Simulation summary

## tetragonal MgCu2Cl4 [P-42m]
PET-OMAD-S (machine-learned potential) results
volume per atom: 21.4 Å³ per atom

## Pb5SSe3Te [I4mm], -1.5% uniaxial strain along [001]
WC results
volume per atom: 29.2 Å³ per atom

## trigonal Sn2Ge3C [P3m1], (10-10)-plane biaxial strain: +2.4%
DFT (r2SCAN) results
volume per atom: 23.2 Å³ per atom

## orthorhombic Ir5Mo [Cmmm], under 16 GPa
GAM results
volume per atom: 13.8 Å³ per atom

## Cs2Na2Mg4As3P [I4mm]
DFT-PBEsol results
volume per atom: 27.8 Å³ per atom

## tetragonal HgTa5 [P4/mmm]
DFT (LDA) results
volume per atom: 17.7 Å³ per atom

## rock-salt BaO
PET-OMAD-S (machine-learned potential) results
volume per atom: 20.9 Å³ per atom

## cubic SnRhMnTi [F-43m]
DFT-PBEsol results
volume per atom: 14.4 Å³ per atom

## tetragonal K3RbPo2 [P-4m2]
DFT-PBEsol results
volume per atom: 48.8 Å³ per atom

## monoclinic Sn3TaS5Te2Se [Pm]
rVV10 results
volume per atom: 26.7 Å³ per atom

## rhombohedral Hg4Mg3S5Se2 [R3m]
PET-OMAD-S (machine-learned potential) results
volume per atom: 25.1 Å³ per atom

## rhombohedral AgCaSeI [R-3m]
DFT (LDA) results
volume per atom: 27.4 Å³ per atom

## ScY2AlN4 [R-3m]
DFT (r2SCAN) results
volume per atom: 12.2 Å³ per atom

## monoclinic Ti3ZrHf2N6 [C2/m], +1.6% [100] uniaxial strain
PET-MAD-S 1.6 (machine-learned potential) results
volume per atom: 10.8 Å³ per atom

## trigonal Li2SrS2 [P-3m1]
vdW-DF3-opt2 results
volume per atom: 20.1 Å³ per atom

## rhombohedral ZnHg4S4Se [R3m]
r²SCAN+rVV10 results
volume per atom: 24.9 Å³ per atom